| Formula | Symmetry | Functional | Lowest ω_opt(Γ) (< 0 if imaginary) [cm-1] |
|---|---|---|---|
| Cd1 Mg1 S2 | No. 123 | DFT (r2SCAN) | 86.27 |